DFT results

- transition state of the gas-phase oxygen transfer TaHCp2 + N2O → TaH(O)Cp2 + N2, S = 1 pathway: ωB97X-D3(BJ) r(N–O) for the bond being broken 1.31 Å, Mayer bond order of the breaking N–O bond 1.14, length of the forming Ta–O bond 2.49 Å, Ta–O Mayer bond order (forming bond) 0.38
- unpassivated Ge(100) reconstructed into asymmetric dimers with p(2×2) periodicity, band of the umbrella of CH3 bonded to N (mixed with the antisymmetric deformation of CH3 bonded to N; 8 modes per cell) at the reacting site after the step Hf(NMe2)4 → Hf(NMe2)3* + NMe2*, cell covering 1.3 square nanometres: rev-vdW-DF2 (remark: the product may have lower forms) intensity-weighted ⟨ν̃_harm⟩ 1380 cm-1